First-principles data

Compound	Space group	Theory	Mean free path of electrons at 300 K in r2SCAN [nm]
ScMgB₄	#191	phonons alone in r2SCAN, at 300 K	16.2